Simulation summary

WS2, doped with 10^20.65 cm⁻³ Ta, grown at 1100 °C with anion share 0.8
functional: VASP (PBEsol)
remark: an upper limit
log10 of the compensating charge concentration in cm⁻³: 12